Simulation summary

DFT (r2SCAN) gives tetragonal Y-Ir-In-Sn compound Y2Ir4InSn3 (P-4m2) an ε1 at 633 nm of 1.2 and an optical dielectric constant (imaginary part, 633 nm) of 16.
DFT (r2SCAN) predicts that hexagonal Cu-Zn compound Cu3Zn (P6_3/mmc) has an ε1 at 633 nm of -18 and an optical dielectric constant (imaginary part, 633 nm) of 8.2.
DFT (r2SCAN) predicts that tetragonal CsMn2P2 (cesium manganese phosphide) (I4/mmm) has an ε1 at 633 nm of 5.1 and an optical dielectric constant (imaginary part, 633 nm) of 12.
DFT (r2SCAN) gives hexagonal Dy-Cu-Sn compound DyCuSn (P6_3/mmc) an ε1 at 633 nm of -5.6 and an optical dielectric constant (imaginary part, 633 nm) of 15.
DFT (r2SCAN) predicts that tetragonal Zr-V-Al compound ZrV2Al5 (I4/mmm) has an ε1 at 633 nm of 3.1 and an optical dielectric constant (imaginary part, 633 nm) of 23.
DFT (r2SCAN) gives HfAgAu2 (Pmmn) an ε1 at 633 nm of -2.7 and an optical dielectric constant (imaginary part, 633 nm) of 16.
r2SCAN+rVV10 predicts that triclinic Ba-Sn-Bi compound Ba2Sn3Bi4 (P-1) has an ε1 at 633 nm of 0.30 and an optical dielectric constant (imaginary part, 633 nm) of 17.
DFT (r2SCAN) gives hexagonal Y4InSnN2 (yttrium indium tin nitride) (P-6m2) an ε1 at 633 nm of 0.00 and an optical dielectric constant (imaginary part, 633 nm) of 11.
DFT (r2SCAN) predicts that monoclinic Ca-Rh-Ga compound Ca2RhGa (P2_1/m) has an ε1 at 633 nm of -2.2 and an optical dielectric constant (imaginary part, 633 nm) of 12.
DFT (r2SCAN) gives tetragonal Mg-Hf-Ir compound MgHf2Ir3 (P4/mmm) an ε1 at 633 nm of 0.72 and an optical dielectric constant (imaginary part, 633 nm) of 22.
DFT (r2SCAN) predicts that monoclinic Ti3Ni2Pd2P4 (titanium nickel palladium phosphide) (Pm) has an ε1 at 633 nm of 3.6 and an optical dielectric constant (imaginary part, 633 nm) of 22.
DFT (r2SCAN) predicts that tetragonal YCu4Al8Si (yttrium copper aluminum silicide) (I4/mmm) has an ε1 at 633 nm of 4.2 and an optical dielectric constant (imaginary part, 633 nm) of 17.
r2SCAN+rVV10 predicts that rhombohedral platinum sesquisulfide (Pt2S3) (R-3m) has an ε1 at 633 nm of 8.0 and an optical dielectric constant (imaginary part, 633 nm) of 20.
DFT (r2SCAN) predicts that MoRu2 (C2/m) has an ε1 at 633 nm of -2.2 and an optical dielectric constant (imaginary part, 633 nm) of 39.
DFT (r2SCAN) predicts that NiCrN2 (I-42d) has an ε1 at 633 nm of 5.5 and an optical dielectric constant (imaginary part, 633 nm) of 16.
DFT (r2SCAN) predicts that Mg4NiIn (Immm) has an ε1 at 633 nm of -21 and an optical dielectric constant (imaginary part, 633 nm) of 26.
DFT (r2SCAN) gives ScPd2Au2 (C2/m) an ε1 at 633 nm of 6.7 and an optical dielectric constant (imaginary part, 633 nm) of 18.
DFT (r2SCAN) predicts that orthorhombic Sr2Cu3Ge (strontium copper germanide) (Fmmm) has an ε1 at 633 nm of -10 and an optical dielectric constant (imaginary part, 633 nm) of 12.
r2SCAN+rVV10 predicts that cubic YSc6Te8 (yttrium scandium telluride) (Fm-3m) has an ε1 at 633 nm of 5.2 and an optical dielectric constant (imaginary part, 633 nm) of 4.0.
DFT (r2SCAN) predicts that cubic La-Pt-Au compound LaPt4Au (F-43m) has an ε1 at 633 nm of 2.7 and an optical dielectric constant (imaginary part, 633 nm) of 17.
DFT (r2SCAN) predicts that tetragonal Sc-Al compound ScAl8 (I4/mmm) has an ε1 at 633 nm of -32 and an optical dielectric constant (imaginary part, 633 nm) of 36.
DFT (r2SCAN) gives hexagonal Co-Al compound CoAl3 (P6_3/mmc) an ε1 at 633 nm of 16 and an optical dielectric constant (imaginary part, 633 nm) of 21.
DFT (r2SCAN) predicts that monoclinic Pt-Ag-Au compound Pt2Ag3Au2 (C2/m) has an ε1 at 633 nm of -7.9 and an optical dielectric constant (imaginary part, 633 nm) of 18.
DFT (r2SCAN) gives monoclinic Sc6SeS5 (C2/m) an ε1 at 633 nm of -6.3 and an optical dielectric constant (imaginary part, 633 nm) of 3.6.